Calculated properties

## Er$_3$CSe$_2$ in P$\bar{3}$m1
r²SCAN results
room-temperature resistivity: 28.2 μΩ cm